First-principles data

pyridine adsorbed on Si0.5Ge0.5(100)-(2×1), with one H on each dimer atom, coverage 0.82 per nm², intact
functional: r²SCAN+rVV10
remark: one random arrangement of the alloy
minimum non-bonding separation of adsorbate N from surface Ge: 3.49 Å

N2H4 adsorbed on H-terminated Ge(100)-(2×1) with one H per dimer atom, coverage 0.78 per nm², intact
functional: r²SCAN+rVV10
minimum non-bonding separation of adsorbate N from surface Ge: 3.40 Å
largest Δd(N-H) on adsorption: 0.003 Å
maximum change in N–N bond length upon adsorption: -0.002 Å